With RPBE on r2SCAN geometries, we obtain for one impact of a neutral 25 eV O atom on amorphous SiO2 with 1.4 free OH per nm² (incident along the normal, aimed at a point 0.1 Å from the highest Si atom, on a line that passes 1.28 Å from O at the top and 1.96 Å from H 0.1 Å above the top, slab at 0 K) (remark: not checked against measurements; one trajectory, not a mean; a learned potential made the glass) a reaction energy for initial slab + free projectile → relaxed slab + outgoing species at rest of 2.26 eV. With rev-vdW-DF2 on r2SCAN+rVV10 geometries, we obtain for the reaction Si-H + NH3 → Si-NH2 + H2 of one molecule with one Si-H bond in amorphous Si:H at 10 at.% H concentration (cell composition H₁₂Si₁₀₈) (lowest obtained in a survey of bonds of the same type) (remark: barely checked against measurements; a learned potential made the glass; some cells of the glass have a lower form; probably about 0.2 eV too low, to judge by coupled cluster on molecules) a barrier height ΔE‡ relative to the infinitely separated molecule and glass of 0.45 eV. Calculations on a surface Hf atom (bonded to 4 O and 2 H, and to Si of the adsorbate; 0.8 Å below the adsorbate-free surface's top heavy atom) beside intact adsorbed SiH4 on clean monoclinic HfO₂(001) surface (adsorption density 0.95 nm⁻²) with PBEsol ΔSCF on r2SCAN+rVV10 geometries (remark: its lab check passed, but had no case like this; the surface is metastable, as it has a lower form; its calibration, in a metal, may not carry over; at best metastable, as a reacted form is lower; a bond of the surface opens; less sure for a transition metal in a compound) yield a Hf 4f7/2 core-level binding energy (CLBE, from the surface's pre-adsorption vacuum level, aligned to one measured peak) of 21.68 eV. With ωB97X-D3(BJ), we obtain for the transition state of the gas-phase protolysis NbCp(CO)4 + N2H4 → Nb(NH2NH)(CO)4 + CpH (singlet-state reaction) a distance between the Nb and C atoms of the bond being broken of 2.74 Å, a Mayer bond order of the scissile niobium–carbon bond of 0.63, a distance between the H and N atoms of the bond being broken of 1.45 Å, a Mayer bond order of the scissile hydrogen–nitrogen bond of 0.26, a d(Nb–N) of the forming bond of 2.18 Å and a Mayer bond order of the forming Nb-N bond of 1.01. Calculations on WS₂ (2H polytype, P63/mmc) containing 5.7×10²⁰ V atoms per cm³ on 3.12% of its W lattice sites (layered bulk, neutral dopants in a periodic supercell, undoped r2SCAN+rVV10 lattice parameters, without SOC) with r2SCAN on r2SCAN+rVV10 geometries (remark: not checked against measurements) yield a v_doped/v_undoped (band velocity at the Fermi surface, supercell folding corrected) of 0.97, a Bloch spectral weight of the unfolded band at the Fermi level EF of 83 %, a relative V weight in the band's Fermi-surface states of 11 % and a replaced-atom character of the undoped band at the Fermi surface of 2.1 %. With ωB97M-V/SMD//B3LYP-D4, we obtain for the sixth transition state in the aqueous cleavage of the Si-N bond of SiF3-NHSiF3 (a cluster model of silicon nitride) by water (helped by H3PO4) (3 further explicit waters, etchant at 1 mol/L, associative path; at this point: Si-N breaks) a Wiberg bond order between the central Si and the leaving N of 0.24, an intrinsic atomic orbital partial charge on the central silicon atom of 2.05 e and a q_IAO(leaving N) of -1.02 e. Calculations on a C atom (bonded to 3 H and C) of intact adsorbed butanal on hydroxylated monoclinic ZrO2(-111), with 4.5 bridging OH per nm² (coverage 0.75 per nm²) with r2SCAN on r2SCAN+rVV10 geometries (remark: a bond of the surface opens) yield a Bader atomic charge q(C) in the electronic ground state of 0.00 e, a final-state partial charge on C from Bader analysis, including the charge of the core hole of -1.10 e and a number of electrons gained by the adsorbate on core-hole formation from Bader analysis, which overestimates the charge transfer of 0.09. Calculations on the band of the umbrella of CH3 bonded to N (6 modes per cell) at the reacting site after the step N-H* + Hf(NMe2)4 → N-Hf(NMe2)3* + HNMe2 on amorphous Si3N4 with 4.3 NH2 and 4.3 NH per nm² (1.2 nm² cell) with r2SCAN+rVV10 (remark: not checked against measurements; one small patch, and a learned potential made the glass; the product may have lower forms) yield an infrared intensity per cell for polarization perpendicular to the surface of 1.1 km/mol. Calculations on K diffusing by the vacancy mechanism in IrSi [Pnma] (Si sublattice, paired with V_Si, lattice parameters b < a < c, rich limits at the elemental references or the onset of spontaneous vacancy formation, other compounds not considered) with optB86b-vdW on r2SCAN geometries (remark: the same calculation in r2SCAN missed its lab check; the whole cell distorts, so it may depend on the cell's size; may not be converged with the cell's size; an upper bound; diffusion in real samples may be far faster) yield an activation energy of diffusion with equilibrium vacancies, Ir-rich of 2.46 eV and an activation energy of diffusion with equilibrium vacancies, Si-rich of 3.75 eV. With a mean-field microkinetic model on r2SCAN+rVV10//rev-vdW-DF2 (worse than guessing on published processes), we obtain for thermal ALD of Cu on Cu(111) from Cu(P(CH3)3)Cp, then (CH3)2NNH2 (doses: 10 Pa for 2 s then 100 Pa for 10 s, with 5 s purges) (remark: this model missed its lab check; the precursor already loosens a ligand as it lands; the model has no sink for the precursor's carbon, so any that stays limits growth; self-limited growth, with solid C favoured) a net Cu growth per cycle at 400 °C of 1.5 atoms/nm². With PBEsol on r2SCAN geometries, we obtain for Na substituting for Al in RhAl [Pm3̄m] (element-rich limits at μi = μi(pure element) or where a vacancy formation energy reaches zero, other compounds neglected) (remark: not checked against measurements) a Na impurity formation energy in the Rh-rich limit, referenced to bulk Na of 0.27 eV and a Na impurity formation energy in the Al-rich limit, referenced to bulk Na of 2.20 eV. With dielectric-dependent r2SCAN hybrid on r2SCAN geometries, we obtain for Sc_Si at an a-type edge threading dislocation in SiC [P6₃mc] (4H, Burgers vector b = 1/3⟨11-20⟩, dislocation line ∥ [0001], (11̄00) glide plane, most stable core found, one defect every 10.1 Å along the dislocation) (remark: the same calculation in r2SCAN missed its lab check in Si; may not be converged with the cell's size; a better reconstructed core would probably bind less) an Eb to the dislocation (q = -1, Eb > 0 attractive) of 4.10 eV. Calculations on the In-vacancy pair (In_Ga–V_N) in alpha-GaN (charge +3, atom: N with 3 Ga at 1.92 to 1.97 Å and 1 In at 2.07 Å, 2.1 Å from the defect) with r2SCAN yield a ground-state q_Bader(N) of -1.55 e and a shift in the QTAIM atomic charge of N from its value in the defect-free crystal of 0.06 e. Calculations on Nᵢ diffusion in NbAl₃ [I4/mmm] (highest-energy transition state of (001) in-plane migration, N neighboring 4 Al) with r2SCAN (remark: rough, from a coarse k-mesh) yield an Ω_rel of 9.0 Å³. Calculations on Sb substituting for C in NbC [Fm3̄m] (element-rich limits at μi = μi(pure element) or where a vacancy formation energy reaches zero, other compounds neglected) with r2SCAN (remark: not checked against measurements) yield a Sb impurity formation energy in the Nb-rich limit, referenced to bulk Sb of 7.09 eV and a Sb impurity formation energy in the C-rich limit, referenced to bulk Sb of 7.16 eV. With RPBE, we obtain for diffusion of W along the Cu(111)–β-Si₃N₄(0001) coincidence boundary (9:1 surface unit cells, twist angle 0°, in-plane strain in Si₃N₄ of -0.3% and -0.3%) (remark: the same calculation in r2SCAN missed its lab check; an idealized interface; may depend on the cell's width) an activation energy difference relative to bulk diffusion, along the easiest direction of -0.38 eV and an activation energy of the triple product sδD_gb minus that of bulk diffusion (easiest direction) of -1.03 eV.